Computed values

We ran r2SCAN meta-GGA on Ta_Al at the Σ5 (310)[001] STGB of CsCl-type NiAl (one segregated atom for every 0.78 nm² of boundary) (remark: not checked against measurements) and found that its ΔE_seg for the lowest-energy segregation site, bulk NiAl substitutional reference (negative = attractive) is -0.52 eV.
When a single nitrogen atom on a pristine suspended graphene membrane (at the penetration transition state) is calculated with r2SCAN+rVV10 (remark: bonds of the sheet break open), the harmonic wavenumber ν̃ of the highest-frequency guest mode (rigid membrane) is 1698 cm-1, the guest harmonic frequency ω (mode 2 in descending order, sheet held rigid) is 199 cm-1 and the harmonic wavenumber of the guest with the sheet held still (3rd highest mode, negative if imaginary) is -254 cm-1.
We ran r2SCAN+rVV10 on a C atom (in CH3; bonded to 3 H, and to 2 Rh of the surface) of reacted AlMe2Cl (split into CH3AlCl (on Rh) and CH3 (on Rh)) on clean Rh(111) surface (1.01 nm⁻² coverage) (remark: other products may be lower) and found that its shortest C–H bond length is 1.09 Å, its C-H bond length (max) is 1.17 Å, its min. C-Rh bond length (to surface) is 2.12 Å, its max. C-Rh bond length (adsorbate-substrate) is 2.31 Å and its height above the topmost non-hydrogen atom of the adsorbate-free surface is 1.9 Å.
We ran PBEsol on rescaled r2SCAN geometries on an excess oxygen atom in a-Mo2C (mean over cells, most stable site half filled in equilibrium with ideal triplet O2 gas) (remark: not checked against measurements; a learned potential made the glass) and found that its log10 gas pressure (bar, 25 °C) is -78.2, its log10 gas pressure (bar, 100 °C) is -60.5 and its log10 gas pressure (bar, 400 °C) is -29.3.
We ran r2SCAN+rVV10 on the reaction Al-O + H2O → Al-OH + H-O of one molecule with one Al-O bond in non-crystalline Zr2Al2O7 (attack on Al in one AlO5 unit, breaking a representative 2.08 Å bond to O with 2 Al and 2 Zr neighbors at 91°, 94° and 109° to that bond) (remark: barely checked against measurements; a learned potential made the glass; other bonds change too; probably about 0.2 eV too low, to judge by coupled cluster on molecules; the search is unsure in glasses with a metal) and found that its transition-state energy relative to the gas-phase molecule and pristine glass is 1.55 eV and its ΔE‡ relative to the molecule's lowest minimum beside the bond is 0.70 eV.
When the reaction SiH3CH3(g) → SiH2CH3* + H* (dissociative adsorption) at the two atoms of one dimer (bare Si and bare Si) on clean Si(001)-(2×1) (surface cell area 2.36 nm²) is calculated with r2SCAN+rVV10 (remark: not checked against measurements), the pre-reaction adsorption energy, negative when bound is -0.61 eV and the product energy referenced to the separated reactants is -2.34 eV.
When the reaction AlH(N(CH3)3)* → Al(N(CH3)3)* + H* on Ru(0001) is calculated with RPBE//rev-vdW-DF2 (remark: this method puts whole depositions too far uphill), the energy change of the surface reaction, each species adsorbed on its own is -0.05 eV.
We ran scalar-relativistic r2SCAN on an isolated neutral Na–La atom pair (in the lowest electronic state located) and found that its HOMO energy at 1.1 Å is -2.66 eV, its HOMO energy at 1.2 Å is -3.56 eV, its HOMO energy at 1.3 Å is -3.33 eV, its HOMO energy at 1.4 Å is -3.13 eV, its HOMO energy at 1.5 Å is -3.11 eV and its HOMO energy at 1.6 Å is -3.17 eV.
When tantalum (Ta) (Im-3m) (tensile axis ∥ [211], all other σij = 0) is calculated with r2SCAN meta-GGA (remark: this method missed its lab check), the ideal strength to Young's modulus ratio is 0.084.
When the initial uptake of trimethylindium after the inhibitor (dimethylamino)trimethylsilane (100 Pa; a layer with a one-molecule gap in each cell wherever it stays) on clean TiN(100) versus amorphous SiO2 with a surface OH density of 4.1 per nm² (under 10 Pa of precursor) is calculated with transition-state theory on r2SCAN+rVV10 (no better than guessing on published processes) (remark: this method missed its lab check on sticking probabilities; first steps on ideal surfaces, not a film's selectivity; one patch of a glass that a learned potential made; the limits are for a further step that takes 1 s or no time; the slab has a lower form; this approach missed its lab check on selectivity; uptake on SiO2 may be too high), the lower end of the estimated range of log10 of the TiN(100) versus SiO2 uptake-rate ratio at 150 °C is 1.3, the lower end of the estimated range of log10 of the TiN(100) versus SiO2 uptake-rate ratio at 250 °C is -1.3, the log10(r_TiN(100)/r_SiO2) upper bound (150 °C) is 5.5 and the log10(r_TiN(100)/r_SiO2) upper bound (250 °C) is 5.6.
We ran RPBE//rev-vdW-DF2 on CH3CCH on Al-terminated Al3Ta(110) (remark: the same calculation in rev-vdW-DF2 missed its lab check) and found that its surface binding energy of the adsorbate, Eb (negative if bound) is -0.94 eV and its formation energy relative to CH4(g) and H2(g) is 4.03 eV.
When Si-terminated CoSi2(111): SiI3OC(CH3)(CHC(CH3)(O))* -> SiI2OC(CH3)(CHC(CH3)(O))* + I* is calculated with optB88-vdW//rev-vdW-DF2 (remark: the same calculation in rev-vdW-DF2 missed its lab check), the Ea,app (from the gas-phase reactant) is -0.98 eV.
We ran r2SCAN + SOC on tetragonal molybdenum monoboride (r2SCAN-relaxed structure) and found that its areal ballistic conductance for transport normal to the (001) plane is 0.580 ×10¹⁵ S/m², its areal ballistic conductance for transport normal to the (100) plane is 0.776 ×10¹⁵ S/m², its areal ballistic conductance for transport normal to the (110) plane is 0.754 ×10¹⁵ S/m², its areal ballistic conductance for transport normal to the (101) plane is 0.773 ×10¹⁵ S/m² and its areal ballistic conductance for transport normal to the (111) plane is 0.752 ×10¹⁵ S/m².
When D0a Ni3Mo ((101) top surface, current along [010], single crystal, fully diffuse surfaces, setting with a < b) is calculated with r2SCAN + a Boltzmann size-effect model (remark: not checked against measurements; its bulk resistivity comes from a calculation that missed its lab check), the ρ_film (5 nm, 295 K) is 13.3 uOhm cm, the ρ_film (10 nm, 295 K) is 11.6 uOhm cm and the ρ_film (20 nm, 295 K) is 10.8 uOhm cm.
We ran DFT (PBEsol) on gallium replacing copper at the 60-degree (1/2)⟨110⟩ dislocation in copper (Cu) (Fm-3m) (Burgers vector b = 1/2⟨110⟩, ξ = ⟨110⟩, glide on (111), linear defect density of 1 per 7.6 Å) and found that its bulk value of the shortest Ga bond length is 2.53 Å and its q_Löwdin(Ga), bulk is -1.50 e.
We ran DD-r2SCAN on Ru on Al's site in wurtzite AlN (P63mc) (net spin 1 μB at charge +2 and 0 μB at charge +1) and found that its trap level Et − Ev (2+/1+) is 1.29 eV and its trap depth Ec − Et (2+/1+) is 5.36 eV.
When the reaction [C6H4N3]* + MoO2Cl2 → Cl* + [C6H4N3]MoO2Cl at a full inhibitor layer of benzotriazole (bound by benzotriazole + NH2* → C6H4N3* + NH3; 3.4 per nm²) on amorphous Si3N4 with 4.3 NH2 and 4.3 NH per nm² (1.16 nm² cell) is calculated with r2SCAN+rVV10 (remark: an unconfirmed saddle; one patch of a glass that a learned potential made; the slab has a lower form), the TS bond length of the reacting Mo–N pair is 3.01 Å, the TS bond length of the reacting Cl–Si pair is 2.20 Å, the TS bond length of the reacting Mo–Cl pair is 2.78 Å and the TS bond length of the reacting N–Si pair is 2.63 Å.
We ran rev-vdW-DF2 on the surface reaction CH3N(CH2)CH2CH2N(CH3)CH3_ads → CH3N(CH)CH2CH2N(CH3)CH3_ads + H_ads on CoAl(110), Al/Co termination (remark: not checked against measurements) and found that its energy change of the surface reaction, each species adsorbed on its own is -0.47 eV.
We ran transition-state theory on optB88-vdW//r2SCAN+rVV10 (no better than guessing on published processes) on the initial uptake of RuO4 after the inhibitor N,N-dimethylaniline (100 Pa; a full layer wherever it stays) on clean Ru(0001) compared with amorphous SiO2 with an OH density of 4.1 nm⁻² (under 10 Pa of precursor) (remark: r2SCAN+rVV10 missed its lab check on sticking probabilities; first steps on ideal surfaces, not a film's selectivity; one patch of a glass that a learned potential made; the limits are for a further step that takes 1 s or no time; the slab has a lower form; this approach missed its lab check on selectivity; uptake on Ru(0001) may be too high) and found that its minimum log10 ratio of the uptake rate on Ru(0001) to that on SiO2 at 150 °C is 10.1, its minimum log10 ratio of the uptake rate on Ru(0001) to that on SiO2 at 250 °C is 9.0, its minimum log10 ratio of the uptake rate on Ru(0001) to that on SiO2 at 350 °C is 8.2, its log10(uptake rate on Ru(0001) / uptake rate on SiO2) at 150 °C, upper limit is 22.2, its log10(uptake rate on Ru(0001) / uptake rate on SiO2) at 250 °C, upper limit is 21.1 and its log10(uptake rate on Ru(0001) / uptake rate on SiO2) at 350 °C, upper limit is 20.3.
We ran PBEsol on HSE06 geometries on Os on Si's site in alpha-quartz SiO2 (P3221) (charge +1, spin 1/2, about C2 symmetry, nucleus: Si with 4 O at 1.60 to 1.62 Å, 5.56 Å from the atom with the most spin, mean of 2 alike) and found that its net unpaired spin inside the atomic Voronoi polyhedron is 0.000 electrons.
When aluminum on the tin site paired with the oxygen vacancy in rutile tin dioxide (charge +2, spin 1/2, about Cs symmetry, nucleus: Sn with 6 O at 2.02 to 2.24 Å, 2.24 Å from the atom with the most spin) is calculated with r2SCAN on HSE06 geometries (remark: the isotropic part lacks core polarization), the ¹¹⁹Sn isotropic hyperfine parameter is 109 MHz and the anisotropic ¹¹⁹Sn hyperfine coupling constant b (A∥ = a + 2b) is 5.74 MHz.
We ran HSE06 hybrid DFT on copper on the titanium site in tetragonal strontium titanate (Q = -1, S = 1, ~C1) (remark: some of the distortion may be the host's own) and found that its total spin population on the Cu atoms is 1.10 electrons, its total spin population on the O atoms is 0.84 electrons, its total spin population on the Sr atoms is -0.02 electrons and its total spin population on the Ti atoms is 0.08 electrons.
When (Ca, F) co-doped rutile TiO2 with 1 Ca replacing Ti and 2 F replacing O in 8 formula units (most stable configuration found, cell and ions fully relaxed, P1 symmetry, ideal rutile axes (a ≤ b)) is calculated with DFT (PBEsol) (remark: the same calculation in r2SCAN+rVV10 missed its lab check; the cell is polar, so this may be a frozen ferroelectric's response; undoped rutile TiO2 comes out much too soft), the polar soft-mode frequency ωSM along a is 141 cm-1, the soft-mode frequency ωs in the b direction is 81 cm-1, the soft-mode frequency along the c axis is 130 cm-1, the ratio of the soft-mode dielectric strength to the ionic permittivity along a is 0.17, the fractional soft-mode contribution to ε_ion along b is 0.11 and the soft-mode dielectric strength normalised to the sum over all polar phonons (E ∥ c) is 0.36.
When an isolated neutral K–V atom pair (lowest-energy state found, with respect to the isolated atoms) is calculated with scalar-relativistic PBE0 (remark: not checked against measurements), the E_int at R = 1.1 Å is 52.49 eV, the E_int at R = 1.2 Å is 35.46 eV, the E_int at R = 1.3 Å is 24.02 eV, the E_int at R = 1.4 Å is 16.19 eV, the E_int at R = 1.5 Å is 10.86 eV and the E_int at R = 1.6 Å is 7.283 eV.